| Compound | Space group | Case | Functional | Result |
|---|---|---|---|---|
| orthorhombic Mn2Pd3(151) surface | Cmcm, no. 63 | - | r2SCAN meta-GGA | surface energy 1.5 J m-2 |
| monoclinic AgAsO2 | P21, no. 4 | - | AFQMC on the volume (with the RPA's size correction and r2SCAN's curve) | AFQMC equilibrium volume 14.83 Å³ per atom; auxiliary-field QMC bulk modulus B 42.7 GPa |
| triclinic Li4Ni3Sn5O16 | P1, no. 1 | - | r2SCAN+U | E_f -1.8 eV per atom |
| Ca4Mg3H14 | P-62m | - | r2SCAN meta-GGA | E_f -0.5 eV per atom |
| hexagonal FeGe | P6/mmm | (10-13) surface | r2SCAN meta-GGA | surface energy 1.4 J m-2 |
| L12 MnNi3 | Pm-3m | - | r2SCAN meta-GGA | elastic shear modulus 100 GPa; Young's modulus E 254 GPa |
| tetragonal LaNiSi | I41md, no. 109 | - | r2SCAN meta-GGA | magnetic moment per atom 0.0 μB/atom |
| cubic MnSc2O4 | Fd-3m, no. 227 | - | r2SCAN meta-GGA | elastic shear modulus 68 GPa; Young's modulus E 179 GPa |
| rhombohedral Bi2Ge3Se6 | R3m, no. 160 | - | optB86b-vdW | magnetic moment per atom 0.0 μB/atom |
| triclinic Cu2InAlSe3S | P1, no. 1 | - | HSE06 hybrid DFT | theoretical band gap Eg 1.6 eV |
| orthorhombic Hf2ZnB2 | Cmmm, no. 65 | - | r2SCAN meta-GGA | density 11.35 g/cm³; formation energy ΔEcp relative to the most competing phases -8 meV atom⁻¹; atomisation energy per atom 6.06 eV per atom; density of states at the Fermi level 0.19 per eV per atom |
| hexagonal TiAl3C3 | P63/mmc, no. 194 | - | r2SCAN meta-GGA | E_f -0.4 eV per atom |